Computed values

| Crystal | Symmetry | Functional | Remark | Directional harmonic mean hole mass ⟨1/m<sub>h</sub>*⟩⁻¹ [m0] |
|---|---|---|---|---|
| Ag1 Ba1 Bi1 Te3 | P2<sub>1</sub>/m | r²SCAN | doubtful | 0.674 |